{"formula": "amorphous SiO2 with 4.1 F per nm²", "case": "ligand transfer F* + SiHCl(CH3)2 → H* + SiFCl(CH3)2, which hands H to a top Si atom (originally bonded to 3 O and 1 F), 1.45 nm² cell", "xc": "ωB97M-V//r²SCAN+rVV10", "remark": "not checked against measurements; one patch of a glass that a learned potential made; the surface is metastable, as it has a lower form", "adsorption energy before reaction (negative if bound) [eV]": -0.53, "E_rxn, isolated reactants to isolated products [eV]": -0.03, "E(adsorbed products) − E(separated reactants) [eV]": -0.49, "desorption energy (E_des) of the gas-phase product [eV]": 0.46}
{"formula": "SiFI3* → SiFI2* + I* on Co/Si-terminated CoSi2(110)", "xc": "RPBE//rev-vdW-DF2", "remark": "the reactant is unbound in this method, so this means little", "E_a from the adsorbed reactant [eV]": 0.27}
{"formula": "a-InGaZnO (In:Ga:Zn = 1:4:1)", "case": "Ga atom (bonded to 5 O; 2.83 Å from the defect) at an O vacancy holding one H (charge -1; as H on metal; the missing O was bonded to 1 In, 1 Ga and 1 Zn; nearest metals Zn at 2.2 Å, Ga at 2.2 Å, In at 2.5 Å, Ga at 2.8 Å and Zn at 3.1 Å)", "xc": "r2SCAN meta-GGA", "remark": "not checked against measurements; a learned potential made the glass; it may ionize in a larger cell; metals trap two of the electrons, and in HSE06 such forms are almost never as stable as charge +1; without the cell's charged background, about 0.2 eV higher per unit of positive charge; with the core hole its sign may differ", "initial-state Ga 1s binding energy relative to the average for gallium in the defect-free film [eV]": 0.12, "Ga 1s binding energy shift in the initial-state approximation, relative to the same atom without the defect [eV]": 0.18}
{"formula": "one H2 molecule on free-standing monolayer 1H-MoS2 with a vacancy of one Mo and all its six S neighbours", "case": "at the transition state for passing through", "xc": "RPBE-D3(0) on r²SCAN+rVV10 geometries", "remark": "the gas bonds to the opening on its way, and may stay there; the molecule splits and forms again on the way; the molecule can also react with the sheet", "total spin moment M_s [Bohr magnetons]": 4}
{"formula": "NbI5* → NbI4* + I* on Cl-precovered, Si-terminated NbSi2(10-12) (7.8 Cl/nm²)", "case": "1.53 nm² surface supercell", "xc": "rev-vdW-DF2", "remark": "this method missed its lab check on clean surfaces' barriers; the surface itself rearranges; the layer rearranges into a lower form than its reference; an adsorbed state may be short-lived; it may split as it lands; the layer has a lower arrangement that the search missed; counts from the reactant's rearranged layer; the top may be too high, as its layer is in a higher form than the reactant's; no saddle, as the path falls straight to the products", "energy of the highest point on the proposed path relative to the adsorbed reactant [eV]": 0.14}
{"formula": "*N2O → *N2 + *O on Ru(0001) predosed with oxygen to 9.8 atoms nm⁻²", "case": "1.02 nm² surface supercell", "xc": "r²SCAN+rVV10//rev-vdW-DF2", "remark": "the same calculation in rev-vdW-DF2 missed its lab check on clean surfaces' barriers; the barrier may be too high, as the path starts above the reactants' lowest state", "E_a from the adsorbed reactant [eV]": 0.50, "reverse E_a relative to isolated adsorbed products [eV]": 2.90, "apparent activation barrier, referenced to the gas-phase reactant [eV]": -0.39, "transition-state energy relative to that on the clean surface, both referenced to the gas phase [eV]": 1.05}
{"formula": "polar orthorhombic (Pca21) Hf0.5Zr0.5O2 with Al on 3.12% of the cation sites and P on 3.12% of the cation sites", "case": "unstressed, one Hf15Zr15AlPO64 special quasi-random structure, single-domain, long axis labelled 1, positive 3 along the polarization relative to the fluorite parent phase", "xc": "HSE06 hybrid DFT", "remark": "not checked against measurements", "stiffness tensor element c44 [GPa]": 75, "stiffness tensor element c55 [GPa]": 47, "stiffness tensor element c66 [GPa]": 92}
{"formula": "unpassivated Pt(111) surface", "case": "reaction GaMe3 → GaMe2* + Me* (dissociative adsorption), surface cell area 1.07 nm²", "xc": "r²SCAN+rVV10", "remark": "not checked against measurements; its electronic state is in doubt", "ΔE_rxn from the separated reactants to the product [eV]": -2.69}